First-principles data

Task: estimate the transition-state theory on rev-vdW-DF2//r2SCAN+rVV10 result for the reaction O-H* + Ru(chd)(CO)3 → O-Ru(CO)3(chd·H)* (Ru(chd)(CO)3 = tricarbonyl(1,3-cyclohexadiene)ruthenium) at a full inhibitor layer of (dimethylamino)trimethylsilane (bound by SiMe3(NMe2) + H* → SiC3H9* + C2H7N; 2.8 per nm²) on amorphous SiO2 with 4.1 OH per nm² (1.45 nm² cell, gas at 10 Pa) (remark: not checked against measurements; from a constrained structure, not a true saddle; one patch of a glass that a learned potential made; the slab has a lower form; with estimated vibrations).
Answer: base-10 logarithm of the unimolecular rate constant from the adsorbed state in s⁻¹ at 250 °C -33.0